reaction CH3C(CH)O* + O* → CH3C(C)O* + OH* on the Mo(110) surface by optB88-vdW//rev-vdW-DF2 (remark: the same calculation in rev-vdW-DF2 missed its lab check) → reaction barrier referenced to the separately adsorbed reactants 1.32 eV
the reaction Ru(MeCp)* + H* → Ru* + MeCpH* on Ru(0001), MeCpH: 1-methylcyclopentadiene by r2SCAN+rVV10//rev-vdW-DF2 (remark: the same calculation in rev-vdW-DF2 missed its lab check; the path may rise further; only an estimate, as no saddle converged) → reaction barrier referenced to the separately adsorbed reactants 1.40 eV
the reaction RhCl(CO)2* + O* → RhCl(CO)* + CO2* on Rh(111) precovered with 6.0 O per nm², 1.01 nm² cell by rev-vdW-DF2 (remark: this method missed its lab check on clean surfaces' barriers; the layer rearranges into a higher form than its reference, and a lower one may exist; the barrier may be too low, as DFT didn't follow the whole path) → reaction barrier referenced to the separately adsorbed reactants 1.29 eV
reaction CH2CHCH2* + O* → CH2CCH2* + OH* on the Ir(111) surface by optB88-vdW//rev-vdW-DF2 (remark: the same calculation in rev-vdW-DF2 missed its lab check) → reaction barrier referenced to the separately adsorbed reactants 1.49 eV